crystal  space group  case  functional  remark  result
cation–anion codoped Pca2₁ Hf$_{0.5}$Zr$_{0.5}$O$_2$ (Sc on 3.12% of cation sites, F on 1.56% of anion sites)  -  stress-free, single Zr$_{16}$Hf$_{15}$ScO$_{63}$F special quasirandom structure, lowest-barrier path found without constraints for polarization reversal in 32 formula units  r²SCAN+rVV10  not checked against measurements  polarization switching barrier 55.2 meV per formula unit
Ru$_2$Al$_3$  I4/mmm  Zn diffusion via vacancies, at a Ru lattice site with a paired Ru vacancy, rich limits bounded by the pure elements or by spontaneously forming vacancies, no competing compounds included  RPBE on r²SCAN geometries  the same calculation in r2SCAN missed its lab check; an upper bound; diffusion in real samples may be far faster  Ru-rich activation energy for diffusion via equilibrium vacancies 5.03 eV; Al-rich activation energy for diffusion via equilibrium vacancies 3.35 eV
cubic Sc2O3  Ia-3  Al on Sc's site, on the Sc site with 6 O neighbours at a mean 2.12 Å, net spin 0 μB at charge 0 and 1 μB at charge -1  HSE06 hybrid DFT  -  (0/−) CTL above the VBM 5.58 eV; (0/−) CTL below the CBM 0.13 eV
adatom of zirconium on the C49 ZrSi$_2$(130) surface whose outermost layer is silicon  -  bulk-truncated surface, most stable termination  PBEsol + transition-state theory with r²SCAN vibrations  the same calculation in r2SCAN missed its lab check on pure metals' adatoms; its lowest form is Si vacancy plus Si adatom plus Zr adatom; a lower path may exist; may depend on the cell's size; uses lower magnetic states in which it wasn't relaxed; this ideal face wouldn't be stable in equilibrium  log10 of the defect diffusion coefficient along [001] in cm²/s at 300 °C -9.6; log10 of the surface-layer thickness–diffusivity product for mass transport (δD, cm^3 s^-1), 100 °C, along [001], at exact stoichiometry -46.1; log10 of the surface-layer thickness–diffusivity product for mass transport (δD, cm^3 s^-1), 300 °C, along [001], at exact stoichiometry -33.3; log10 of the surface-layer thickness–diffusivity product for mass transport (δD, cm^3 s^-1), 400 °C, along [001], at exact stoichiometry -29.8
Ti diffusion along the [1-210] symmetric tilt boundary with a (10-12) boundary plane in hcp Ru  -  -  RPBE  the same calculation in r2SCAN missed its lab check; may depend on the cell's width  Ti interstitial(cy) migration barrier along [10-1-1] 1.38 eV
molecular N$_2$ trapped interstitially in an amorphous In/Ga/Zn oxide, In:Ga:Zn = 1:1:4  -  -  HSE06 (relaxed in HSE06)  a learned potential made the glass; not checked against measurements; a lower hop is often missed; one hop doesn't show how mobile it is  site-to-site standard deviation of the lowest activation energy for a single N$_2$ hop (sites beside voids, charge 0) 0.63 eV
a shorted capacitor of wurtzite AlN (0001) between V(111) electrodes  -  8 cation planes thick, bcc V strained to fit the film, abrupt single-domain model  PBEsol on r²SCAN+rVV10 geometries  the same calculation in HSE06 missed its lab check; an electrode reconstructed  electron Schottky barrier height with polarization pointing away from the interface 2.21 eV; conduction-band offset from the electrode Fermi level (P toward the interface) 1.93 eV; Φ$_p$ (P pointing away from the interface) 2.00 eV; E$_F$ − E$_V$ at the interface that the polarisation points towards 2.28 eV
reactant complex (RC) for the ligand-exchange reaction RhHCl$_2$ + AlH$_3$ → RhH$_2$Cl + AlH$_2$Cl in the gas phase  -  triplet multiplicity  ωB97X-D3(BJ)  -  Al–Cl distance (bond formed in the reaction) 3.63 Å; aluminum-chlorine bond order from Mayer analysis for the bond that the reaction forms 0.00
amorphous In-Ga-Zn oxide (In:Ga:Zn = 1:3:6)  -  O atom (bonded to 1 In, 1 Ga and 1 Zn; 2.73 Å from the defect) at an O vacancy holding one H (charge -1; as H on metal; the missing O was bonded to 1 In, 1 Ga and 2 Zn; nearest metals Zn at 1.6 Å, Zn at 1.8 Å, Ga at 2.2 Å, In at 2.3 Å and Zn at 2.6 Å)  LAK on r²SCAN geometries  such values missed their lab check; a learned potential made the glass; it may ionize in a larger cell; metals trap two of the electrons, and in HSE06 such forms are almost never as stable as charge +1  nuclear quadrupole coupling constant C_Q of ¹⁷O 5.36 MHz
clean Ta(110)  -  Si atom (in H3NSi3; bonded to H, N and Si, and to 3 Ta of the surface; one of 2 alike) of reacted trisilylamine (split into H3NSi3 (on Ta) and 6 × H (on Ta)), 0.81 nm⁻² coverage  PBEsol ΔSCF on r²SCAN+rVV10 geometries  not checked against measurements; other products may be lower  ΔBE(Si 2p3/2) vs. Si bonded to 3 H and N in SiH$_3$(NSi$_2$H$_6$)(g) (adsorbate-free surface work function added) -2.39 eV
amorphous In-Ga-Zn-O (In:Ga:Zn = 1:4:1)  -  O atom (neighbours Ga at 1.78 Å (which has 3 O), Ga at 1.85 Å (4 O); H at 2.20 Å; 2.04 Å from the defect) at an O vacancy with one H 3.7 Å away (charge 0; as H on metal; the missing O was bonded to 3 Ga; the metals nearest to the vacant site are Ga at 1.5 Å, Zn at 2.1 Å, Ga at 2.6 Å, Ga at 3.1 Å and In at 4.0 Å)  LAK on r²SCAN geometries  not checked against measurements; a learned potential made the glass; this form is never the stable one in HSE06  oxygen-17 isotropic hyperfine coupling (HFC) -30.3 MHz; smallest-magnitude ¹⁷O A-tensor principal component -12.5 MHz; principal ¹⁷O HFCC (middle in magnitude) -13.5 MHz; principal value of A(¹⁷O) with the largest magnitude -64.9 MHz
InGaZnO$_4$ (amorphous, low density, 4.75 g/cm³)  -  Ga atom (neighbours O at 1.82, 1.87, 2.04 and 2.12 Å; H at 1.69 Å; nearest metal Zn at 2.72 Å; 1.67 Å from the defect) at an O vacancy holding one H (charge +1; as H on metal; the missing O was bonded to 2 In and 1 Ga; nearest metals Ga at 1.7 Å, In at 2.2 Å, In at 2.3 Å, Ga at 3.0 Å and Zn at 3.1 Å)  LAK on r²SCAN geometries  such values missed their lab check; a learned potential made the glass  nuclear quadrupole coupling constant C_Q of ⁷¹Ga 16.7 MHz; asymmetry parameter η of the electric field gradient tensor 0.46
rutile titania  -  point defect Ni$_\text{Ti}$, μ$_{tot}$(q = +1) = 1 μB, μ$_{tot}$(q = 0) = 0 μB  DD-r²SCAN  one charge is never the lowest (negative U); the spin is unsure; the same atoms are lower as another defect; depends on the cell's size; such values missed their lab check  E$_{em}$ for electron capture at q = +1 (vertical, if radiative) 1.96 eV
α-cristobalite SiO2(101) with 4.9 single silanols per nm²  -  reaction Si-O-H* + LaCp3 → Si-O-La(C5H5)2* + CpH (next cycle's ligand exchange; following O-H* + SiCl4 → O-SiCl3* + HCl and then O-SiCl3* + H2O → O-SiCl2(OH)* + HCl and then O-SiCl2(OH)* + H2O → O-SiCl(OH)2* + HCl and then O-SiCl(OH)2* + H2O → O-Si(OH)3* + HCl; the grafted Si is bonded to one O of the surface), 1.63 nm² cell  r²SCAN+rVV10  -  E$_{HOMO}$ − E$_{vac}$ of the slab before the reaction step -7.95 eV; slab LUMO energy relative to vacuum before the reaction step -1.39 eV; transition-state shift in the cell's outward dipole with respect to the surface before the reaction step 0.65 e Å
thermal ALD of TiN on N/Ti-terminated TiN(100) from TiCpCl3, then NH3  -  doses: 10 Pa for 2 s then 100 Pa for 10 s, with 5 s purges  a mean-field microkinetic model on rev-vdW-DF2 (worse than guessing on published processes)  this model missed its lab check; the model lacks some of a nitride's states, so a lack of growth may be false; the model has no sink for the precursor's carbon, so any that stays limits growth; no growth of TiN, with solid C favoured; that may be false, as this functional puts deposition too far uphill  net growth per cycle of nitrogen at a deposition temperature of 400 °C 0.057 atoms/nm²; net growth per cycle of titanium at a deposition temperature of 400 °C 0.057 atoms/nm²
Ta$_2$AlC  P6$_3$/mmc  one B atom captured by the Ta monovacancy, B adjacent to 2 Al and 4 Ta, one Al_Ta antisite formed by Al vacating its own site  r2SCAN meta-GGA  rough, from a coarse k-mesh  V$_{rel}$ -7.9 Å3
wurtzite gallium(III) nitride  -  Mn$_\text{Ga}$-V$_\text{N}$ associate, charge +3, spin 2, about Cs symmetry, nucleus: Ga with 4 N at 1.94 to 1.97 Å, 3.34 Å from the atom with the most spin  DD-PBE0 on HSE06 geometries  the isotropic part lacks core polarization  isotropic hf interaction constant a of ⁶⁹Ga 19.6 MHz; ⁶⁹Ga anisotropic hyperfine parameter b (A∥ = a + 2b) 1.15 MHz
galena (lead(II) sulfide)  -  point defect I$_\text{S}$  DD-RSH-CAM + a hydrogenic model with r²SCAN's band mass  spin-orbit coupling matters here, and is left out; this method missed its lab check  (+/0) CTL above the VBM 0.59 eV; (+/0) CTL below the CBM 0.00 eV
a-In$_2$O$_3$  -  In atom (bonded to 5 O at 2.07 to 2.32 Å), pristine, quenched model 5  r2SCAN meta-GGA  such values missed their lab check, which had only other elements; a learned potential made the glass; the sign means little, as η is near 1  nuclear quadrupole interaction constant C_Q(¹¹⁵In) 97 MHz; asymmetry parameter η of the electric field gradient tensor 0.95
clean Pd(111)  -  O atom (in C6H5CoO; bonded to C) of the adsorbed product of the step CoCp(CO)2 → Co(C5H5)(CO)* + CO*, 0.95 nm⁻² coverage  r²SCAN on r²SCAN+rVV10 geometries  may be in another magnetic state; the product may have lower forms  ground-state q$_{Bader}$(O) -1.15 e; QTAIM charge of O in the presence of the core hole, including the hole's charge -0.75 e; screening electrons gained by the adsorbate with the core hole (Bader count, which overstates charge transfer) 0.86
antimonselite (antimony triselenide)  -  point defect W$_\text{i}$  DD-RSH-CAM  a lower state may be missing; a charge may not be stable; a further charge may be stable; this method missed its lab check  most positive stable charge state 6 e; lowest thermodynamically stable charge state -4 e
4H-SiC:Te (P63mc, 0.781% of C sites, [Te] = 3.8×10²⁰ cm⁻³)  -  neutral charge state, periodic dopant images, hexagonal site coordinated by 4 Si, cell held at the pristine r2SCAN lattice, point symmetry m (Cs), SOC neglected  r2SCAN meta-GGA  not checked against measurements  theoretical E$_g$ (undoped host) 2.605 eV
Ga vacancy near the interface between Al$_2$O$_3$ and Ga-terminated GaAs(001)  -  9.0 Å into the GaAs from interface 2, the lower cation-terminated (001) face of GaAs against Al2O3, at a site bonded to 4 As  r2SCAN meta-GGA  one site in one model; a metastable level in HSE06; the same calculation in HSE06 missed its lab check  (-1/-2) charge transition level above the VBM of GaAs 0.21 eV
Sn-doped polar orthorhombic ZrO$_2$ (Pca2₁) with Sn on 6.25% of cation sites  -  -2% biaxially strained (111) film, disorder represented by a single Zr$_{30}$Sn$_2$O$_{64}$ SQS, concerted polarization flip via Pbcm as the oxygens pass between cations from one side of their plane to the other  HSE06 on r²SCAN+rVV10 geometries  not checked against measurements  polarization switching barrier 144.3 meV per formula unit
clean Ag(111)  -  ordered monolayer of the carboxylic acid C12H22O2 (R-COOH → RCOO* + ½ H2, R = undec-10-enyl), surface density 3.97 molecules per nm², 2 in each cell  r²SCAN+rVV10 on rev-vdW-DF2 geometries  not checked against measurements  energy change per molecule on reaction of the gas with the uncoated surface (negative if energy is released) -1.29 eV; work function of the surface without the monolayer 4.55 eV
amorphous InGaO_x (In/Ga = 1/5)  -  Ga atom (neighbours O at 1.80, 1.80, 1.82 and 1.90 Å; nearest metal Ga at 2.82 Å; 3.75 Å from the defect) at an O vacancy (charge +2; the missing O was bonded to 4 Ga; nearest metals Ga at 2.2 Å, Ga at 2.3 Å, Ga at 3.1 Å, Ga at 3.1 Å and Ga at 3.1 Å)  LAK on r²SCAN geometries  such values missed their lab check; a learned potential made the glass; includes a lasting rearrangement of the glass  nuclear quadrupole coupling constant C_Q of ⁷¹Ga 26.1 MHz; asymmetry parameter η of the electric field gradient tensor 0.69
Al3Ta  I4/mmm  interstitial O next to a vacancy of Al, vacancy on the 4d Al site, D022 structure  r2SCAN meta-GGA  not checked against measurements  relative formation energy of O (most stable site = 0) under extreme Al-rich conditions, at which a native defect forms at no energy cost 3.63 eV; relative formation energy of O (most stable site = 0) under extreme Ta-rich conditions, at which a native defect forms at no energy cost 0.77 eV; defect formation energy relative to the lowest-energy O site, with chemical potentials halfway between their extremes 1.98 eV
Ti solute at the Σ9(221)[1-10] STGB in bcc W  -  one segregated atom for every 0.90 nm² of boundary  r2SCAN meta-GGA  only its sign was checked against measurements  solute-induced change in the work of separation per solute atom in the Rice-Wang model, lowest-energy site on either fracture surface (negative = embrittling) -0.58 eV; change in work of separation per unit area (solute at its most stable site on either fracture surface) -0.10 J/m2
Al(CH3CH(CH2)CH3)(N(CH3)2) adsorbed on Al-terminated D023-ZrAl3(110)  -  -  RPBE//rev-vdW-DF2  the same calculation in rev-vdW-DF2 missed its lab check  formation energy referenced to solid Al and gas-phase CH$_4$, NH$_3$ and H$_2$ 4.46 eV
hafnia (HfO$_2$)  Pca2$_1$  Sc$_\text{Hf}$-Zr$_\text{Hf}$ associate, charge 0, spin 1/2, about C1 symmetry, nucleus: Zr with 7 O at 2.02 to 2.29 Å, part of the defect, 3.73 Å from the atom with the most spin  r²SCAN on HSE06 geometries  the electron may be partly the host's own  ⁹¹Zr quadrupole coupling constant C$_Q$ 20.5 MHz; Voronoi spin population of the atom -0.001 electrons
O_i close to the Si(001)–Si$_2$N$_2$O boundary  -  0.6 Å into Si from interface 2, q=0 bonding 2 Si, q=-2 bonding 2 Si, E$_F$ at VBM(Si), O$_2$ molecule reservoir  HISS  one site in one model; its rebonding leaves an atom further out short of a bond; the defect moves or rebonds away from this site; not checked against measurements  formation energy, charge state -2 0.59 eV
amorphous InGaO_x (In/Ga = 1/1)  -  O atom (neighbours Ga at 1.79 Å (which has 4 O), In at 2.11 Å (5 O), In at 2.12 Å (6 O)), quenched structure 5, no defects, broadening of 1 eV, energy axis shifted so the ZnO peak matches experiment  LAK with a full core hole on r²SCAN geometries  not checked against measurements; a learned potential made the glass  O K-edge XANES peak height (absolute cross section, peak 1 of 4) 1.04 Mb; maximum cross-section σ$_{max}$ of O K-edge absorption peak 2 of 4 0.68 Mb; σ$_{peak}$ (O K-edge XAS, peak 3 of 4) 0.66 Mb; absolute height of the 4th of 4 oxygen K-edge XAS peaks 0.53 Mb